Pd₈Se₇S [P1, triclinic], at 3 GPa | DFT-PBEsol (remark: doubtful: the average over energy may be far from the value at the Fermi level itself, and can even change the other way) | density of states within about 0.4 eV of the Fermi energy 0.340 states/eV per atom
Nb2Ni3Co [R-3m] | MACE-MPA-0 (machine-learned potential) | elastic stiffness coefficient c44 85.21 GPa | Voigt-Reuss-Hill Poisson ratio ν_VRH 0.325 | isotropic aggregate VP 6.114 km s⁻¹ | vt (polycrystal) 3.111 km s⁻¹ | θD from elastic constants 441.8 K
PdCu2Zn2 [R-3m] | DFT-HSE06 | atomic volume 13.4 Å3/atom
SnCd₄O₅ [I4, tetragonal] | MACE-MPA-0 (machine-learned potential) | atomic volume 14.3 Å3/atom
Al₂Ga₂NP₃ [P3m1, trigonal] | DFT-PBEsol | ΔHf -0.44 eV atom⁻¹
Pb₅Se₄Te [Immm, orthorhombic] | DFT-PBEsol | theoretical band gap 0.15 eV
anti-ReO3-type sodium nitride | CHGNet 0.3.0 (machine-learned potential) | modulus of rigidity (Hill average) 6.58 GPa | Hill Young's modulus EH 18.51 GPa | elastic stiffness coefficient c11 52.83 GPa | elastic stiffness coefficient c12 23.17 GPa | elastic stiffness coefficient c44 3.55 GPa | Voigt-Reuss-Hill Poisson ratio ν_VRH 0.407
CaMg2Au2 [I4/mmm], on the lattice of BaMg2Au2 | PBEsol+U+SOC | density of states within about 0.2 eV of the Fermi energy 0.432 states/eV per atom
Ga₅RhU [P4/mmm, tetragonal] | DFT-HSE06 | ΔHf -0.55 eV atom⁻¹
Ti2PtAl3 [R-3m] | r2SCAN+SOC | atomic volume 15.6 Å3/atom
Zr₃HfSi₈ [P-1, triclinic] | DFT-HSE06 | density of states within about 0.4 eV of the Fermi energy 0.224 states/eV per atom
MnGa₂Se₄ (manganese gallium selenide) [I-4, tetragonal], -0.5% uniaxial strain along [001] | TPSS | magnetization M 0.71 μB per atom